First-principles data

Q: What does r2SCAN give for Al₂Ga₂NAs₃ [Pmm2, No. 25]?
A: The formation enthalpy is -0.45 eV per atom.

Q: What does PBEsol give for Pd₉Ag₂Au [P-3m1, No. 164]?
A: The electronic DOS in a window of about ±0.4 eV centered on the Fermi energy is 1.098 states/eV per atom, the GH is 55.29 GPa, the VRH Young's modulus is 151.0 GPa, the maximum zone-centre vibrational frequency of the computational cell is 218.4 cm-1, the E_mix (ref. Pd₃Ag and Pd₃Au, both Pm-3m) is -3.019 meV/atom and the VRH Poisson's ratio is 0.365.

Q: What does DD-RSH-CAM give for BaInSiH [P3m1] (on the lattice of BaInGeH)?
A: The computed bandgap is 0.87 eV.

Q: What does r2SCAN give for EuLaPd2Sb2 [P-3m1]?
A: The lowest zone-center optical phonon frequency (negative if imaginary) is 31.04 cm-1.

Q: What does r2SCAN give for NiRhF₆ [R-3, No. 148]?
A: The volume per atom is 11.7 A^3/atom.

Task: estimate the r2SCAN result for Rb5NaO2Te [P4/mmm].
Answer: volume per atom 35.7 A^3/atom

Q: What does r2SCAN-L give for SrCaPb2TeSe3 [Pm]?
A: The harmonic average of the effective mass of holes over crystal directions is 0.363 m_e.

Task: estimate the LDA result for Zr3RhGa3Ge2 [P-62m].
Answer: computed bandgap 0.00 eV

Q: What does r2SCAN give for TiIr2In [Fm-3m]?
A: The formation enthalpy is -0.57 eV per atom.

Task: estimate the PBEsol result for MgCd₂HgTe₄ [I-42m, No. 121].
Answer: lowest zone-center optical phonon frequency (negative if imaginary) 29.33 cm-1

Task: estimate the HSE06 result for rock salt-derived Mg₂NbN₃ [C2/m, No. 12].
Answer: computed bandgap 1.78 eV

Task: estimate the SCAN0 result for Ga₄NP₂As [P-4m2, No. 115].
Answer: computed direct gap Eg,dir 1.872 eV